* trigonal Zr2Pt3S5Se5 (P3m1), I incorporated on the Se sublattice (I(Se)) (site 5 of 5), site fraction 1/15: rVV10 density of states within about 0.4 eV of the Fermi level 0.230 states/eV per atom
* rhombohedral intermetallic V3Mo2 (R-3m), neutral vanadium monovacancy (v(V)) (next to 7 Mo and 7 V), calculated in a cell of 35 atoms: r2SCAN+SOC density of states within about 0.4 eV of the Fermi level 0.914 states/eV per atom
* tetragonal calcium rhodium indium antimonide (Ca2Rh4InSb3) (P-4m2): HSE06 density of states within about 0.4 eV of the Fermi level 0.444 states/eV per atom
* monoclinic palladium antimonide (Pd2Sb) (Cc), Ge incorporated on the Sb sublattice (Ge(Sb)) (9-fold site), site fraction 1/12: PBEsol density of states within about 0.4 eV of the Fermi level 0.310 states/eV per atom
* Ta3B4 (Immm), Ru substituting for Ta (7-fold site), 1 in 15: SCAN+rVV10 density of states within about 0.4 eV of the Fermi level 0.290 states/eV per atom
* tetragonal intermetallic ZrGaAl2 (I4/mmm): r2SCAN density of states within about 0.4 eV of the Fermi level 0.305 states/eV per atom
* hexagonal titanium sulfide (TiS) (P-6m2), C incorporated on the S sublattice (C(S)), site fraction 1/27: HSE12s density of states within about 0.4 eV of the Fermi level 0.213 states/eV per atom
* cubic barium copper silicide (BaCuSi) (P213), Cs incorporated on the Ba sublattice (Cs(Ba)), site fraction 1/8: PBEsol density of states within about 0.4 eV of the Fermi level 0.541 states/eV per atom
* hexagonal lanthanum palladium copper germanide (La2PdCuGe2) (P-6m2), neutral Ge monovacancy (V(Ge)) (next to 3 Pd), calculated in a cell of 24 atoms: r2SCAN+SOC (remark: doubtful: the cell's symmetry or starting geometry may have kept it from a lower structure) density of states within about 0.4 eV of the Fermi level 0.458 states/eV per atom
* monoclinic intermetallic Li4Ba3Bi4 (C2/m): HSE06 density of states within about 0.4 eV of the Fermi level 0.115 states/eV per atom
* Sr2AgCu3P4 (P-4m2), neutral P vacancy (site 2 of 3), 30-atom cell: vdW-DF2 density of states within about 0.4 eV of the Fermi level 0.351 states/eV per atom
* cubic intermetallic TiRhCuAl (F-43m): LDA density of states within about 0.4 eV of the Fermi level 0.709 states/eV per atom
* hexagonal Ti3Sn, Mn incorporated on the Sn sublattice (Mn(Sn)), doped with 16.7% manganese: r2SCAN (remark: doubtful: the cells may be in different spin or electronic states, so their differences needn't come from the stated change) density of states within about 0.4 eV of the Fermi level 0.951 states/eV per atom
* Al8C3N4 (R-3m), Sn substituting for Al (next to 1 C and 3 N), 1 in 24: PBEsol density of states within about 0.4 eV of the Fermi level 0.055 states/eV per atom
* Ca2Zn6Si3 (P31m), neutral Ca-on-Zn antisite (7-fold site), 33-atom cell: PBEsol density of states within about 0.4 eV of the Fermi level 0.257 states/eV per atom
* La2Pd4ZnAl3 (C222): r2SCAN+SOC density of states within about 0.4 eV of the Fermi level 0.640 states/eV per atom